Simulation summary

Calculations on K3SrIn3I8 (R-3m) with r2SCAN+rVV10 yield a calculated energy gap of 3.0 eV.

Calculations on Co3OF5 (P2_1) with r2SCAN+U yield a mean atomic volume of 11 Å³ per atom.